{"formula": "NiRu3Al4", "sg": "Im-3m", "case": "Co(Ni), 1 of 4 replaced", "xc": "r2SCAN", "remark": "doubtful", "density of states N(E) averaged over approximately EF ± 0.4 eV [states/eV per atom]": 0.509}
{"formula": "W2Mo", "sg": "P-3m1", "xc": "PBEsol", "density of states N(E) averaged over approximately EF ± 0.4 eV [states/eV per atom]": 0.523}
{"formula": "YBa2Cu3O7", "sg": "Pmmm", "case": "Cl(O) (site 2 of 4), with 14.3% chlorine", "xc": "PBE", "remark": "doubtful", "density of states N(E) averaged over approximately EF ± 0.4 eV [states/eV per atom]": 0.396}
{"formula": "TiTa3O8", "sg": "P2/m", "xc": "PBEsol", "density of states N(E) averaged over approximately EF ± 0.4 eV [states/eV per atom]": 0.446, "spin polarization P close to the Fermi level [%]": 13.50, "maximum spin magnetic moment on a single atom [μB]": 0.375}
{"formula": "TiNbGe2Si2", "sg": "C2", "xc": "PBEsol", "density of states N(E) averaged over approximately EF ± 0.4 eV [states/eV per atom]": 0.305}
{"formula": "MoN", "sg": "P63/mmc", "case": "Nb substituting for Mo (site 1 of 2), under -0.8% of biaxial strain in the (0001) plane, 1 in 16", "xc": "PBEsol", "density of states N(E) averaged over approximately EF ± 0.4 eV [states/eV per atom]": 0.376}
{"formula": "Hg2STe", "sg": "R3m", "case": "As substituting for Te, 1 in 7", "xc": "r2SCAN", "density of states N(E) averaged over approximately EF ± 0.4 eV [states/eV per atom]": 0.180}
{"formula": "C15 ScNi2", "xc": "LDA", "density of states N(E) averaged over approximately EF ± 0.4 eV [states/eV per atom]": 0.824}